At the optB88-vdW level, K3Sb2Cl9 in P321 (+3% biaxial strain in the (0001) plane) shows an electron band mass of 0.95 m_e. According to r²SCAN+rVV10, HfSnO4 in P21/m has an electron band mass of 0.43 m_e.